Formula & Space group & Case & Functional & Remark & Result \\
\hline
Ca$_{6}$MgCd$_{3}$In$_{2}$ & I4mm, tetragonal & - & r2SCAN+D3(BJ) & - & density of electronic states g(E) within roughly 0.4 eV on either side of the Fermi level 0.552 states/eV per atom \\
CrCo$_{2}$ & C2/m, monoclinic & fixed CrRh$_{2}$ cell & PBEsol & - & density of electronic states g(E) within roughly 0.4 eV on either side of the Fermi level 1.544 states/eV per atom; spin polarisation in the vicinity of the Fermi level -38.03 %; highest zone-center phonon frequency of the computed cell 173.5 cm-1 \\
Y$_{6}$Zn$_{4}$AlGa & C2/m, monoclinic & - & PBEsol & - & density of electronic states g(E) within roughly 0.4 eV on either side of the Fermi level 0.789 states/eV per atom; G$_{H}$ 38.81 GPa; polycrystalline Young's modulus (Hill) 97.81 GPa; highest zone-center phonon frequency of the computed cell 250.6 cm-1; alloy formation enthalpy from the P$\bar{3}$m1 parent compounds Y$_{3}$Zn$_{2}$Ga and Y$_{3}$Zn$_{2}$Al -0.260 meV/atom; isotropic Poisson ratio (VRH) 0.260 \\
YLu$_{3}$Zr$_{2}$P$_{6}$ & Amm2, orthorhombic & - & rev-vdW-DF2 & - & density of electronic states g(E) within roughly 0.4 eV on either side of the Fermi level 0.271 states/eV per atom \\
PdRh$_{2}$Al$_{3}$ & P$\bar{3}$m1, trigonal & - & PBEsol & - & density of electronic states g(E) within roughly 0.4 eV on either side of the Fermi level 0.490 states/eV per atom; highest zone-center phonon frequency of the computed cell 312.1 cm-1 \\
ordered Hf$_{0.5}$Ti$_{0.5}$B$_{2}$ & P6/mmm, hexagonal & SL with (m, n) = (2, 2) & HSEsol+SOC & doubtful: the average over energy may be far from the value at the Fermi level itself, and can even change the other way & density of electronic states g(E) within roughly 0.4 eV on either side of the Fermi level 0.090 states/eV per atom \\
Fe$_{2}$CoPt$_{6}$Ni$_{3}$ & C2/m, monoclinic & - & PBEsol & - & density of electronic states g(E) within roughly 0.4 eV on either side of the Fermi level 1.080 states/eV per atom; spin polarisation in the vicinity of the Fermi level -49.73 %; G$_{H}$ 108.2 GPa; polycrystalline Young's modulus (Hill) 282.9 GPa; highest zone-center phonon frequency of the computed cell 248.6 cm-1; maximum local spin moment 3.129 μ_B \\
Nb$_{2}$CoAl$_{8}$ & P4/mmm, tetragonal & - & r2SCAN & - & density of electronic states g(E) within roughly 0.4 eV on either side of the Fermi level 0.465 states/eV per atom \\
Ti$_{5}$HfN$_{6}$ & P$\bar{3}$m1, trigonal & - & HISS & - & density of electronic states g(E) within roughly 0.4 eV on either side of the Fermi level 0.307 states/eV per atom \\
NiSi$_{2}$ & Cmce, orthorhombic & - & TM & - & density of electronic states g(E) within roughly 0.4 eV on either side of the Fermi level 0.301 states/eV per atom \\
Hf$_{3}$Au$_{6}$Zn$_{2}$Ga & Immm, orthorhombic & - & vdW-DF-cx & - & density of electronic states g(E) within roughly 0.4 eV on either side of the Fermi level 0.333 states/eV per atom \\
Hf$_{2}$AlC & C2/m, monoclinic & - & HISS & - & density of electronic states g(E) within roughly 0.4 eV on either side of the Fermi level 0.217 states/eV per atom \\
CaAuIn$_{2}$ & Cmcm, orthorhombic & - & HSE06 & - & density of electronic states g(E) within roughly 0.4 eV on either side of the Fermi level 0.245 states/eV per atom; highest zone-center phonon frequency of the computed cell 178.3 cm-1 \\
Ti$_{3}$V$_{2}$WRh$_{3}$Ga$_{3}$ & Imm2, orthorhombic & - & r2SCAN & - & density of electronic states g(E) within roughly 0.4 eV on either side of the Fermi level 0.378 states/eV per atom; spin polarisation in the vicinity of the Fermi level -46.84 %; highest zone-center phonon frequency of the computed cell 290.2 cm-1; maximum local spin moment 2.506 μ_B; alloy formation enthalpy from the F$\bar{4}$3m parent compounds TiVRhGa and TiWRhGa -6.550 meV/atom \\
V5Ag & P2/m & - & PBEsol & - & density of electronic states g(E) within roughly 0.4 eV on either side of the Fermi level 1.031 states/eV per atom \\
Hf$_{2}$Mo$_{3}$VC$_{6}$ & P3m1, trigonal & fixed Hf$_{2}$Ta$_{3}$VC$_{6}$ cell & AM05 & - & density of electronic states g(E) within roughly 0.4 eV on either side of the Fermi level 0.481 states/eV per atom \\
LaRh2Zn3 & P6/mmm & - & HSE06 & - & density of electronic states g(E) within roughly 0.4 eV on either side of the Fermi level 0.396 states/eV per atom \\
Sc2Pt4ZnCd & Cmmm & - & rMS-RPBEl & - & density of electronic states g(E) within roughly 0.4 eV on either side of the Fermi level 0.313 states/eV per atom \\
Pt$_{2}$AlGaGe$_{2}$ & P$\bar{4}$m2, tetragonal & - & r2SCAN & - & density of electronic states g(E) within roughly 0.4 eV on either side of the Fermi level 0.287 states/eV per atom; alloy formation enthalpy from the F$\bar{4}$3m parent compounds PtAlGe and PtGaGe 0.081 meV/atom \\
Nb$_{2}$Rh$_{2}$BiSb & P$\bar{4}$m2, tetragonal & - & PBEsol+SOC & - & density of electronic states g(E) within roughly 0.4 eV on either side of the Fermi level 1.152 states/eV per atom; maximum local spin moment 0.000 μ_B \\
Ta$_{2}$V$_{3}$Al & R$\bar{3}$m, rhombohedral & - & optB88-vdW & - & density of electronic states g(E) within roughly 0.4 eV on either side of the Fermi level 1.073 states/eV per atom \\
TaV7W2Cr2 & I4mm & - & rVV10 & - & density of electronic states g(E) within roughly 0.4 eV on either side of the Fermi level 1.184 states/eV per atom \\
Cd2TaAlB8 & P6/mmm & - & r2SCAN & - & density of electronic states g(E) within roughly 0.4 eV on either side of the Fermi level 0.177 states/eV per atom \\
AlAu$_{2}$Cu$_{9}$ & P$\bar{3}$m1, trigonal & - & r2SCAN & - & density of electronic states g(E) within roughly 0.4 eV on either side of the Fermi level 0.304 states/eV per atom \\